First-principles data

PBEsol run on TaNbPt intermetallic [Fmmm] finished: intrinsic resistivity at 300 K = 46 μΩ cm
r²SCAN run on Be2Sn2PAs3 [C2], +3% biaxial strain in the (001) plane, other dimensions held finished: E(ε) − E(0) = 19.59 meV/atom, mean biaxial stress (tension positive) = 4.532 GPa
PET-MAD-S 1.6+D3(BJ) (machine-learned potential) run on ordered Cd0.75Hg0.25S0.25Te0.75 [P3m1] (remark: without LO-TO splitting) finished: highest Γ-point phonon frequency = 266 cm⁻¹
r²SCAN+SOC run on yttrium silver telluride (Y2Ag2Te) [P-6m2] finished: density of electronic states g(E) within roughly 0.2 eV on either side of the Fermi level = 0.944 states/eV per atom
GFN1-xTB (tight binding) run on ordered Sn0.5Ge0.5 [R-3m], pressurized to 2 GPa finished: cell volume per atom = 28 Å^3/atom
N12 run on cesium rubidium palladium hydride (CsRbPdH2) [R3m] finished: cell volume per atom = 31 Å^3/atom
PET-OMat-S+D3(BJ) (machine-learned potential) run on ordered BeS0.5Se0.5 [P-4m2], pressurized to 4.5 GPa finished: lowest optical-branch frequency at the BZ center (negative for an imaginary mode) = 178.3 cm⁻¹
LDA run on NiRbPF6 [P3] finished: maximum local spin moment = 1.575 μB
PET-OMat-S (machine-learned potential) run on Ag2CuIn intermetallic [P4/mmm] finished: cell volume per atom = 17 Å^3/atom
r²SCAN run on FePb2 [P42/mnm] (remark: not the ground state) finished: density = 9.784 g/cm³, average nearest-neighbor distance ⟨dNN⟩ = 2.654 Å, lattice parameter along the a axis = 6.684 Å, c lattice constant = 3.573 Å, average distance from the Pb site to its 3 nearest neighbors = 2.709 Å
HSE06 run on ZrTi2S5Se [P3m1] finished: calculated energy gap = 0.3 eV
PBEsol run on Ge4SnC3 [P3m1] finished: cell volume per atom = 16 Å^3/atom
LDA run on beryllium carbide (Be2C3) [Pnnm], +3.6% axial strain in the [010] direction finished: E(ε) − E(0) = 6.555 meV/atom, σ (uniaxial, tension positive) = 7.296 GPa
MS-PBEl run on PtCu2Al intermetallic [F-43m] finished: density of electronic states g(E) within roughly 0.2 eV on either side of the Fermi level = 0.318 states/eV per atom, Fermi-surface average of vF = 10.09 10⁵ m/s
HSE06 run on AuLuOSe [Cmme] (remark: doubtful) finished: mh* (harmonic average over directions) = 0.272 m0
mBJ run on stannite HgCu2SiTe4 [I-42m], +0.8% axial strain in the [100] direction finished: calculated lowest direct band-gap energy E_dir = 0.488 eV